At the PET-OMAD-S+D3(BJ) (machine-learned potential) level, 2H-WSe2 (space group P63/mmc) (-2.4% biaxial strain in the (0001) plane) shows a ΔE vs. the undeformed cell of 18.18 meV per atom and an average of the two in-plane principal stresses (tension taken as positive) of -6.598 GPa.
According to GGA-PBE, In$_2$PAs (space group Pmn2$_1$, orthorhombic) (+0.5% uniaxial strain along [100]) has a ΔE vs. the undeformed cell of 0.118 meV per atom and a uniaxial stress (tension positive) of 0.354 GPa.
At the rigid-ion Morse (force field) level, GeSiO$_4$ (space group P2$_1$/c, monoclinic) (+0.5% uniaxial strain along [100]) shows a ΔE vs. the undeformed cell of 0.285 meV per atom and a uniaxial stress (tension positive) of 1.814 GPa.
At the PET-OMat-S (machine-learned potential) level, Ta$_2$AsP (space group Imm2, orthorhombic) (+1.5% shear strain between [010] and [100]) shows a ΔE vs. the undeformed cell of 2.204 meV per atom and a tangential stress of 2.749 GPa.
According to vdW-DF-cx, CdHgSSe (space group Pmm2, orthorhombic) (+2.4% biaxial strain in the (001) plane) has a ΔE vs. the undeformed cell of 3.202 meV per atom and an average of the two in-plane principal stresses (tension taken as positive) of 0.764 GPa.
According to PET-MAD-S 1.6+D3(BJ) (machine-learned potential), Mo$_2$S$_3$Se (space group C2/m, monoclinic) (+1.6% biaxial strain in the (100) plane) has a ΔE vs. the undeformed cell of 6.988 meV per atom and an average of the two in-plane principal stresses (tension taken as positive) of 3.655 GPa.
According to PET-OMat-S (machine-learned potential), YSc4InN6 (space group Cm) (+1.2% shear strain between [010] and [001]) has a ΔE vs. the undeformed cell of 0.698 meV per atom and a tangential stress of 1.501 GPa.
According to GGA-PBEsol, Th$_2$N$_2$BrCl (space group P2$_1$/m, monoclinic) (+1.5% biaxial strain in the (001) plane) has a ΔE vs. the undeformed cell of 3.985 meV per atom and an average of the two in-plane principal stresses (tension taken as positive) of 2.069 GPa.